First-principles data

With r2SCANh, we obtain for rhombohedral CrRu15GaGe15 (space group R3, no. 146) an energy of formation of -0.35 eV/atom.